Simulation summary

| Formula | Symmetry | Case | Method | Result |
|---|---|---|---|---|
| Cu5PtCo2 | #65 | - | PBEsol | density of states within about 0.4 eV of the Fermi level 0.917 states/eV per atom; spin polarisation near the Fermi level -64.29 %; largest spin moment on one atom 1.628 μB |
| Co6Ta2B | #225 | - | r2SCAN+rVV10 | density of states within about 0.4 eV of the Fermi level 0.468 states/eV per atom; largest spin moment on one atom 0.265 μB |
| Mo4ZrHf3Si4 | #6 | - | r2SCAN | density of states within about 0.4 eV of the Fermi level 0.418 states/eV per atom; energy of mixing from HfMoSi and ZrMoSi in the Pnma structure 0.631 meV/atom |
| URe3O12 | Im-3m | - | GAM | density of states within about 0.4 eV of the Fermi level 0.430 states/eV per atom |
| Al3Ga2PtSc3 | #189 | neutral interstitial Al, 27-atom cell | r2SCAN | density of states within about 0.4 eV of the Fermi level 0.361 states/eV per atom |
| Al5Cu | #123 | Zn substituting for Al (site 1 of 3), 1 in 20 | r2SCAN | density of states within about 0.4 eV of the Fermi level 0.318 states/eV per atom |
| BiZrHf | #62 | Mg substituting for Bi, 1 in 8 | MS-B86bl | density of states within about 0.4 eV of the Fermi level 0.881 states/eV per atom |
| GePTe3 | #11 | - | MS-B86bl | density of states within about 0.4 eV of the Fermi level 0.451 states/eV per atom |
| Al3Co4Hf | #123 | - | r2SCAN | density of states within about 0.4 eV of the Fermi level 0.401 states/eV per atom; spin polarisation near the Fermi level 45.90 %; largest spin moment on one atom 0.553 μB |
| RuB2 | Pmmn | Sb substituting for Ru, 25% Sb | HSE12 | density of states within about 0.4 eV of the Fermi level 0.187 states/eV per atom |
| AlZn3Ca2 | #194 | - | PBEsol | density of states within about 0.4 eV of the Fermi level 0.404 states/eV per atom |
| AlCuPtIr | #216 | Fe substituting for Pt, 1 in 8 | r2SCAN | density of states within about 0.4 eV of the Fermi level 0.355 states/eV per atom; spin polarisation near the Fermi level -18.66 %; net spin moment of the cell 3.909 μB; largest spin moment on one atom 3.196 μB |
| Sn2InPd3 | #63 | - | r2SCAN | density of states within about 0.4 eV of the Fermi level 0.435 states/eV per atom |
| MgRhCo2C | P4/mmm | neutral Rh vacancy, 30-atom cell | PBEsol | density of states within about 0.4 eV of the Fermi level 0.871 states/eV per atom; spin polarisation near the Fermi level -26.33 %; net spin moment of the cell 5.01 μB; largest spin moment on one atom 0.550 μB |
| CuRh3 | #187 | - | PBEsol | density of states within about 0.4 eV of the Fermi level 1.440 states/eV per atom |
| Sc3Pd2In4 | P3 | Lu substituting for Sc, 1 in 9 | r2SCAN | density of states within about 0.4 eV of the Fermi level 0.380 states/eV per atom |
| AgAu2Mg2 | #127 | In substituting for Ag, 1 in 8 | PBEsol | density of states within about 0.4 eV of the Fermi level 0.295 states/eV per atom |
| V3Mo5 | Im-3m | neutral V vacancy, 32-atom cell | r2SCAN+SOC | density of states within about 0.4 eV of the Fermi level 0.732 states/eV per atom |
| Ru | Fm-3m | Pd substituting for Ru, 1 in 27 | r2SCAN+rVV10 | density of states within about 0.4 eV of the Fermi level 0.990 states/eV per atom |
| Ir3LuB2 | #191 | - | r2SCAN+SOC | density of states within about 0.4 eV of the Fermi level 0.312 states/eV per atom |
| NbRh2Pd | P4/mmm | - | r2SCAN | density of states within about 0.4 eV of the Fermi level 0.631 states/eV per atom |
| Ag2GeTe3 | #8 | neutral Ag-on-Ge antisite defect, 30-atom cell | MS-PBEl | density of states within about 0.4 eV of the Fermi level 0.370 states/eV per atom |
| ZnSc3O | #221 | neutral Sc vacancy, 40-atom cell | HSE06 | density of states within about 0.4 eV of the Fermi level 0.336 states/eV per atom |
| Pt3TeS3Se2 | #156 | neutral interstitial F atom, 36-atom cell | LDA | density of states within about 0.4 eV of the Fermi level 0.191 states/eV per atom |